Computed values

At the r²SCAN level, neutral V_Si (site 2 of 3) in ordered Ge₀.₁Si₀.₉ in No. 82 (40-atom simulation cell) shows a mean outward shift of the defect site's first shell of neighbours of -0.279 Å and a largest shift of a host atom of 0.401 Å.
At the PBE level, a neutral Cd vacancy in CdZn3S2Se2 in P3m1 (32-atom cell) shows a mean outward shift of the defect site's first shell of neighbours of -0.160 Å and a largest shift of a host atom of 0.174 Å.
At the PBE level, neutral Ga_In (site 1 of 3) in In₃GaAl₂N₆ in No. 8 (36-atom simulation cell) shows a mean outward shift of the defect site's first shell of neighbours of -0.150 Å and a largest shift of a host atom of 0.163 Å.
According to PBE, a neutral Cd vacancy in fluorite CdF2 in Fm-3m (24-atom cell) has a mean outward shift of the defect site's first shell of neighbours of 0.215 Å and a largest shift of a host atom of 0.215 Å.
According to PBEsol, neutral V_Sc (site 2 of 2) in Sc₂InGaO₆ in No. 146 (40-atom simulation cell) has a mean outward shift of the defect site's first shell of neighbours of 0.228 Å and a largest shift of a host atom of 0.365 Å.
According to r²SCAN, neutral V_Rb in cubic RbCaF₃ (40-atom simulation cell) (remark: doubtful: the cell's symmetry or starting geometry may have kept it from a lower structure) has a mean outward shift of the defect site's first shell of neighbours of 0.182 Å and a largest shift of a host atom of 0.182 Å.
According to PBE, a neutral Ga vacancy in GaAl2BN4 in Aem2 (32-atom cell) has a mean outward shift of the defect site's first shell of neighbours of 0.137 Å and a largest shift of a host atom of 0.148 Å.
At the PBE level, a neutral In-on-Ga antisite (site 2 of 3) in InGa3Al2P6 in P3m1 (36-atom cell) shows a mean outward shift of the defect site's first shell of neighbours of 0.139 Å and a largest shift of a host atom of 0.143 Å.
According to PBEsol, neutral V_Mo (site 3 of 3) in NbMo₃As₄ in No. 6 (biaxial ε∥ = -1%, (001) plane in the ordered lattice's basis, cell size 32 atoms) has a mean outward shift of the defect site's first shell of neighbours of -0.052 Å and a largest shift of a host atom of 0.209 Å.
At the PBE level, a neutral Ge-on-Si antisite (site 4 of 5) in SnSi5Ge6 in Pm (24-atom cell) shows a mean outward shift of the defect site's first shell of neighbours of 0.040 Å and a largest shift of a host atom of 0.045 Å.
According to r²SCAN, neutral V_C in ZrNbCN in No. 123 (32-atom simulation cell) has a mean outward shift of the defect site's first shell of neighbours of 0.114 Å and a largest shift of a host atom of 0.139 Å.
At the LDA level, neutral V_N (site 2 of 3) in Ga₂Al₂N₃P in No. 25 (32-atom simulation cell) shows a mean outward shift of the defect site's first shell of neighbours of -0.046 Å and a largest shift of a host atom of 0.159 Å.
According to r²SCAN, neutral V_Ge (site 1 of 2) in 4H-Ge (32-atom simulation cell) has a mean outward shift of the defect site's first shell of neighbours of -0.158 Å and a largest shift of a host atom of 0.353 Å.
At the LDA level, neutral P_In in Pt₁₀In₂AsP in No. 47 (28-atom simulation cell) shows a mean outward shift of the defect site's first shell of neighbours of -0.026 Å and a largest shift of a host atom of 0.078 Å.
According to PBEsol, neutral V_Ti (site 4 of 5) in Hf₂Ti₅IrSi₈ in No. 6 (32-atom simulation cell) has a mean outward shift of the defect site's first shell of neighbours of -0.093 Å and a largest shift of a host atom of 0.179 Å.
According to PBEsol, neutral V_Ge in ordered Ni₃Ge₀.₅Si₀.₅ in No. 123 (32-atom simulation cell) has a mean outward shift of the defect site's first shell of neighbours of -0.021 Å and a largest shift of a host atom of 0.053 Å.
According to PBEsol, neutral Sn_Ti in Pb₂SnTiO₆ in No. 99 (40-atom simulation cell) has a mean outward shift of the defect site's first shell of neighbours of 0.093 Å and a largest shift of a host atom of 0.139 Å.
At the PBEsol level, neutral Si_Ge (site 2 of 2) in Ge₂Si₉C in No. 156 (48-atom simulation cell) shows a mean outward shift of the defect site's first shell of neighbours of -0.038 Å and a largest shift of a host atom of 0.068 Å.
According to PBEsol, neutral V_Li in LiNbO3-type LiTaO₃ (40-atom simulation cell) has a mean outward shift of the defect site's first shell of neighbours of 0.107 Å and a largest shift of a host atom of 0.136 Å.
According to PBE, neutral In_Al (site 2 of 2) in InGaAl₂O₆ in No. 146 (40-atom simulation cell) has a mean outward shift of the defect site's first shell of neighbours of 0.166 Å and a largest shift of a host atom of 0.229 Å.
According to r²SCAN, neutral V_In in Y₃ScIn₂N₆ in No. 47 (24-atom simulation cell) has a mean outward shift of the defect site's first shell of neighbours of 0.252 Å and a largest shift of a host atom of 0.331 Å.
According to PBE, neutral V_Mo (8-fold site) in NbWMo₂ in No. 35 (36-atom simulation cell) has a mean outward shift of the defect site's first shell of neighbours of -0.019 Å and a largest shift of a host atom of 0.047 Å.
At the PBE+D3(BJ) level, neutral v_Mo in WMo₂VSe₈ in No. 187 (36-atom simulation cell) shows a mean outward shift of the defect site's first shell of neighbours of -0.032 Å and a largest shift of a host atom of 0.053 Å.
At the PBEsol level, neutral Al_Si in SrAl₂Si₂ in No. 164 (30-atom simulation cell) shows a mean outward shift of the defect site's first shell of neighbours of 0.035 Å and a largest shift of a host atom of 0.057 Å.
At the PBEsol level, neutral V_Ge in zinc-blende Si₀.₅Ge₀.₅ (32-atom simulation cell) shows a mean outward shift of the defect site's first shell of neighbours of -0.280 Å and a largest shift of a host atom of 0.280 Å.
At the PBE level, a neutral Zn vacancy in ZnSiO3 in C2/m (30-atom cell) shows a mean outward shift of the defect site's first shell of neighbours of 0.122 Å and a largest shift of a host atom of 0.281 Å.
According to r²SCAN, neutral Hf_Ti in Hf₂ZrTiO₈ in No. 82 (48-atom simulation cell) has a mean outward shift of the defect site's first shell of neighbours of 0.135 Å and a largest shift of a host atom of 0.136 Å.
According to PBE, neutral V_Si (site 1 of 3) in ordered Sn₀.₂Si₀.₃Ge₀.₅ in No. 8 (30-atom simulation cell) has a mean outward shift of the defect site's first shell of neighbours of -0.531 Å and a largest shift of a host atom of 2.001 Å.
According to PBE, a neutral S vacancy (next to 3 Hg and 1 Mg) in MgHgS2 in R3m (28-atom cell) has a mean outward shift of the defect site's first shell of neighbours of -0.320 Å and a largest shift of a host atom of 0.634 Å.
At the r²SCAN level, neutral V_N (next to 5 Hf and 1 Ti) in ordered Hf₀.₄Ti₀.₆N in No. 139 (50-atom simulation cell) shows a mean outward shift of the defect site's first shell of neighbours of 0.017 Å and a largest shift of a host atom of 0.058 Å.
At the r²SCAN level, neutral Pt_Si (next to 2 Pt, 3 Si, 1 Ti and 4 Zr) in Zr₂TiPtSi₄ in No. 6 (32-atom simulation cell) shows a mean outward shift of the defect site's first shell of neighbours of 0.049 Å and a largest shift of a host atom of 0.198 Å.
According to PBEsol, neutral V_B in w-BN in No. 186 (36-atom simulation cell) has a mean outward shift of the defect site's first shell of neighbours of 0.147 Å and a largest shift of a host atom of 0.148 Å.